{"compound": "intermetallic Rb3AuSn4", "space_group": "Pmmn", "method": "r2SCAN", "V/N [A^3/atom]": 39.8}
{"compound": "CsPO3", "space_group": "P21/c", "method": "HSE06", "V/N [A^3/atom]": 19.2}
{"compound": "zinc tin sulfide ZnSnS2", "space_group": "Pnma", "method": "r2SCAN", "V/N [A^3/atom]": 22.9}
{"compound": "barium copper zinc antimonide Ba3CuZnSb3", "space_group": "P-6", "method": "r2SCAN", "V/N [A^3/atom]": 33.8}
{"compound": "CuZn3Te3Br", "space_group": "R3m", "method": "r²SCAN+rVV10", "V/N [A^3/atom]": 27.1}
{"compound": "La3B2N3", "space_group": "Cm", "method": "r2SCAN", "V/N [A^3/atom]": 16.1}
{"compound": "strontium telluride SrTe3", "space_group": "Cmcm", "method": "r²SCAN+rVV10", "V/N [A^3/atom]": 33.3}
{"compound": "calcium iridium germanide CaIrGe2", "space_group": "Immm", "method": "r2SCAN", "V/N [A^3/atom]": 19.3}